DFT results

| Formula | Symmetry | System | Functional | Result |
|---|---|---|---|---|
| orthorhombic Mo5Ru3 | Cmmm | - | DFT-HSE06 | K0 292 GPa |
| trigonal CsYSnCl6 | P312 | -0.75% isotropic strain within the (0001) plane | r2SCAN+SOC | strain-induced change in total energy 0.329 meV/atom; average in-plane normal stress (+ tensile, − compressive) -0.187 GPa |